{"formula": "orthorhombic tungsten diphosphide", "case": "zinc atom occupying a tungsten lattice site, 1/12 substitution", "xc": "BLYP", "N(E) within ~0.4 eV of E_F [states/eV per atom]": 0.236}
{"formula": "VCrB2", "sg": "Amm2", "case": "Ti substituting for V, 1 in 7", "xc": "rev-vdW-DF2", "N(E) within ~0.4 eV of E_F [states/eV per atom]": 0.521}
{"formula": "TaW4Ge2Si8", "sg": "I4/mmm", "xc": "r²SCAN+rVV10+SOC", "N(E) within ~0.4 eV of E_F [states/eV per atom]": 0.170}
{"formula": "Sc₅SiS₅", "sg": "C2/m, #12", "xc": "optB88-vdW", "N(E) within ~0.4 eV of E_F [states/eV per atom]": 0.231}
{"formula": "Pt₂CoNiAl₆ intermetallic", "sg": "Pm, #6", "xc": "r2SCAN", "N(E) within ~0.4 eV of E_F [states/eV per atom]": 0.332, "mixing energy relative to PtNiAl₃ and PtCoAl₃ in the P21/m structure [meV per atom]": -4.963}
{"formula": "magnesium copper oxide MgCu₂O₄", "sg": "Imma, #74", "case": "neutral missing copper atom (6-fold site), periodic cell with 28 atoms", "xc": "r2SCAN", "remark": "doubtful", "N(E) within ~0.4 eV of E_F [states/eV per atom]": 0.410, "spin polarisation of the electronic states near the Fermi level [%]": -55.65, "total magnetization of the cell [μB]": 7.248, "largest single-site spin moment (m_max) [μB]": 0.800}
{"formula": "Ag₁₂GaSn₃ intermetallic", "sg": "P4/mmm, #123", "xc": "PBEsol", "N(E) within ~0.4 eV of E_F [states/eV per atom]": 0.297}
{"formula": "titanium nickel silicide TiNi₂Si₂", "sg": "I4/mmm, #139", "case": "aluminum atom occupying a silicon lattice site, dopant: Al, 5.56%", "xc": "HSE06", "N(E) within ~0.4 eV of E_F [states/eV per atom]": 0.492}